DFT results

DFT-PBEsol gives marcasite FeTe2 a density of states within about 0.4 eV of the Fermi level of 0.270 states/eV per atom.
DFT-PBEsol gives Br substituting for Te in PdTe2 (space group P-3m1) (under +0.8% of biaxial strain in the (0001) plane, 1 in 18) a density of states within about 0.4 eV of the Fermi level of 0.453 states/eV per atom.
Measurements on Ag (Fm-3m) find a mean surface energy of 1.14 J/m². DFT-PBE gives a (0001) slab of hexagonal close-packed Ag (7.1-Å-thick slab) (remark: doubtful: it includes the strain energy of another functional's geometry) a surface energy of 0.7 J/m2.
DFT-PBE gives a (001) slab of B20 ReSi (4.8-Å-thick slab) a work function of 5.0 eV.
DFT-PBEsol predicts that carbon substituting for nitrogen (CN) (site 1 of 3) in Al4YN5 (space group R-3m) (doped with 20% carbon) (remark: doubtful) has a net spin moment of the cell of 0.209 μB and a largest spin moment on one atom of 0.097 μB.
RPBE gives a slab cut parallel to the (110) plane of Ga2RuLi (around 11 angstroms thick, outermost gallium swapped out for germanium) a work function of 4.0 eV.
DFT-PBE gives Bi3Pt2 (space group P63/mmc) a density of states within about 0.4 eV of the Fermi level of 0.493 states/eV per atom.
DFT-PBE predicts that a (100) slab of GaIn2Sc3N6 (space group C2/m) (4.8-Å-thick slab) has a mean distance to the nearest neighbour of 2.134 Å, a distance between the film's outermost nuclei of 3.562 Å and a shortest distance between two atoms of 2.066 Å.
DFT (r2SCAN) predicts that FeSO4F (space group C2/c) (remark: not the ground state) has a calculated band gap of 1.5 eV.
DFT-PBEsol gives In3P2As (space group I4/mmm) a formation energy of 0.0 eV/atom.
SevenNet-0 (machine-learned potential) gives neutral interstitial oxygen (O_i) in ordered Hf0.5Zr0.5H2 (space group Imma) (24-site supercell, all Δμ = 0 relative to the elemental phases) a formation energy of -3.0 eV.
PW91 gives PtNiCoSi6 (space group Imm2) a formation energy of -0.4 eV/atom.
DFT-PBE predicts that ZrHfY2O7 (space group Imma) has an energy of mixing from Y2Hf2O7 and Y2Zr2O7 in the Fd-3m structure of 0.263 meV/atom.
DFT (r2SCAN) gives silicon substituting for gallium (SiGa) in GaTh2 (space group I4/mcm) (1 in every 8 substituted) a lattice constant a of 7.512 Å, a lattice constant c of 5.889 Å, a mean distance from the doped site to its 10 nearest neighbours of 3.122 Å and a change in volume per atom of -0.197 %.
DFT-PBEsol gives silicon substituting for antimony (SiSb) in Ag3Sb (space group Pmmn) (12.5% Si doping, +2% biaxial strain in the (010) plane) a lattice constant a of 4.893 Å, a lattice constant b of 5.734 Å, a lattice constant c of 5.356 Å, a mean distance from the doped site to its 12 nearest neighbours of 2.904 Å and a change in volume per atom of -0.980 %.
vdW-DF-cx predicts that a neutral selenium antisite on the copper site (SeCu) in stannite-type SnCdCu2Se4 (32-site supercell, all Δμ = 0 relative to the elemental phases) (remark: doubtful: it includes the strain energy of another functional's geometry) has a formation energy of 1.3 eV.